DFT results

| Compound | Symmetry | System | Theory | Remark | Result |
|---|---|---|---|---|---|
| tetragonal Sr₃Ru₄Sn₄ | I4̄2m, no. 121 | neutral strontium self-interstitial, calculated in a cell of 33 atoms | PBEsol | - | average DOS within approximately ±0.4 eV of the Fermi level 0.691 states/eV per atom |
| hexagonal Ta₂NbMoSe₈ | P6̄m2, no. 187 | - | r2SCAN+rVV10 | - | formation energy -0.89 eV/atom |
| monoclinic KIBr | C2/m, no. 12 | - | WC | - | volume 44.6 A^3/atom |
| monoclinic CuSnSbSe₃ | P2₁/m, no. 11 | neutral tin self-interstitial, calculated in a cell of 24 atoms | r2SCAN | - | displacement d_max of the most displaced host atom 0.898 Å |
| monoclinic Al₂S₂ClBr | Cm, no. 8 | neutral sulfur vacancy defect (site 2 of 2), calculated in a cell of 36 atoms | HSE06+D3 | - | average outward movement of the atoms coordinating the defect site -0.099 Å; displacement d_max of the most displaced host atom 0.511 Å |
| orthorhombic YGe₂NbO₆ | Amm2, no. 38 | - | r2SCAN | - | calculated smallest direct gap 3.557 eV |
| triclinic CdHgC₄N₄S₄ | P1, no. 1 | neutral nitrogen vacancy defect, relative to the pure elements, supercell of 28 atoms | HSE06 | doubtful: it includes the strain energy of another functional's geometry | energy of formation 2.71 eV |
| orthorhombic CuBiTe₃ | Cmc2₁, no. 36 | - | PET-OMAD-S+D3(BJ) (machine-learned potential) | - | volume 30.1 A^3/atom |
| LiFePb₂O₆ | - | (010) slab, ~8 Å thick, indexed on the ordered crystal's axes, outermost Pb replaced by Hf | r2SCAN | - | largest local spin magnetic moment μ_spin 3.370 μ_B |
| MnTe2S6 | C2/m | sheet, 2 layers | r2SCAN+rVV10 | - | VBM depth below vacuum 5.72 eV |
| monoclinic C₃N₂H₄I | C2/m, no. 12 | ultrathin sheet, number of layers: 2 | rVV10 | - | effective mass of electrons 4.86 m₀ |
| Y2IrPt3Al4 | P-4m2 | Ga substituting for Al (site 1 of 3), 1 in 16 | PET-OMAD-S (machine-learned potential) | - | substitutional energy 0.35 eV |
| tetragonal HfAuAg | I4mm, no. 107 | neutral carbon interstitial, relative to the pure elements, supercell of 27 atoms | vdW-DF3-opt2 | doubtful: it includes the strain energy of another functional's geometry | energy of formation 2.02 eV |
| tetragonal Sr₂RuPt₃Ge₄ | P4̄m2, no. 115 | nickel substituting for platinum (4-fold site), 1/9 substitution | HSE06 | - | substitutional energy 1.29 eV |
| tetragonal InBi | P4/nmm, no. 129 | aluminum substituting for indium, 1/16 substitution | PBEsol | - | average DOS within approximately ±0.4 eV of the Fermi level 0.357 states/eV per atom |
| PbFCl-type ZrOS | - | - | B1WC | - | calculated electronic band gap 1.64 eV |